Task: estimate the ωB97M-V/SMD//B3LYP-D4 result for the aqueous cleavage of the Zn-O bond of Zn(OH)(H2O)2-OSn(OH)3 (a cluster model of an oxide of In, Ga, Zn or Sn, such as IGZO or ITO) by water (3 further explicit waters, in pure water, hydrolysis) (remark: this method missed its lab check; includes the metal's uptake of water; the metal may hold too few waters; forms with a further bridge, which can be much lower, were left out).
Answer: electronic energy change on forming the reactant complex from the isolated reactants -130.3 kJ mol⁻¹, electronic energy change from isolated reactants to the transition state for zinc–oxygen bond cleavage -110.3 kJ mol⁻¹ and E_elec(PC) rel. to isolated reactants -122.0 kJ mol⁻¹

Task: estimate the ωB97M-V/SMD//B3LYP-D4 result for the aqueous Si(OSiH3)(OH)2-OSiH3 + H2SO4 reaction (Si–O cleavage, SiO2 cluster model) (3 additional explicit water molecules, 1 M preassociated etchant, associative pathway) (remark: this method missed its lab check).
Answer: electronic energy change on forming the reactant complex from the isolated reactants -55.6 kJ mol⁻¹, electronic energy ΔE of transition state 1 (2 hydrogen transfers and Si–O bond formation) referenced to the free reactants -1.9 kJ mol⁻¹, relative electronic energy of the adduct intermediate (separated reactants set to zero) -18.9 kJ mol⁻¹, electronic energy of TS2 (Si-O bond cleavage) relative to the separated reactants -5.8 kJ mol⁻¹ and E_elec(PC) rel. to isolated reactants -28.1 kJ mol⁻¹